Calculated properties

[HSE06] SrNiF6 (R-3m): theoretical band-gap energy = 4.1 eV
[r2SCAN] RbAu2PSe4 (I222): hole effective mass (harmonic mean over directions) = 0.630 m_0
[mBEEF] Mg2IrSi2 (P4/mbm): electronic DOS in a window of about ±0.2 eV centered on the Fermi energy = 0.141 states/eV per atom
[TASK] SnSi5 (P3m1): hole effective mass (harmonic mean over directions) = 0.188 m_0
[HSE06] Sr3LaO4 (C2/m): mean atomic volume = 17 Å^3/atom
[RPA@r2SCAN] WV2C2 (R-3m): enthalpy of formation = -0.3 eV per atom
[PBEsol+DMFT] NbFePtPd (I-4m2), on the lattice of VFePtPd: theoretical band-gap energy = 0.0 eV
[HSE06+D3] LuAlBr2Cl4 (P1): mean atomic volume = 28 Å^3/atom